Calculated properties

CeOS (space group No. 216) was studied in LDA, where its enthalpy of formation equals -2.37 eV/atom.
Within PBEsol, TiGeC2 (space group No. 156) is found to have an enthalpy of formation of 0.21 eV/atom.
Al2GaBP4 (space group No. 156) was studied in PBEsol, where its enthalpy of formation equals -0.29 eV/atom.
PdCo3GeSi3 (space group No. 6) was studied in revPBE, where its enthalpy of formation equals -0.37 eV/atom.